{"formula": "BaNa2HfSe3S", "sg": "No. 8", "xc": "DFT (r2SCAN)", "ε_s": 12}
{"formula": "MnFeCo2Ni8", "sg": "No. 42", "xc": "DFT (r2SCAN)", "mean atomic volume [Å3/atom]": 11}